{"compound": "vacant O site near the boundary between non-crystalline HfO2 and non-crystalline InGaZn4O7", "system": "2.9 Å into the amorphous InGaZn4O7 from interface 2, total charge +1, reaction: H in the O vacancy → the vacancy + H on a nearby anion", "method": "r2SCAN meta-GGA", "remark": "one path at one site in one model; an end point may not be fully relaxed; may include a change elsewhere in the stack; more than one step, with one saddle converged; not checked against measurements", "activation energy of the forward reaction [eV]": 0.93, "reverse activation energy [eV]": 0.64}
{"compound": "an O vacancy near the interface of HfO2/SiO2 on Si(001)", "system": "1.1 Å into the amorphous HfO2 from interface 2, the first interface of SiO2 with HfO2, total charge 0, reaction: the O vacancy + H2 → 2 H on its cations", "method": "HSE06 hybrid DFT", "remark": "one path at one site in one model; the start was held apart, and is no minimum; the H2 is bound to the site; a doubtful saddle; no saddle lies above both ends; not checked against measurements", "activation energy of the forward reaction [eV]": 0.00}